Task: estimate the hybrid DFT (HSE06) result for NaBO2 (sodium metaborate) [Cmc21].
Answer: d_max from Na to its first coordination shell 2.393 Å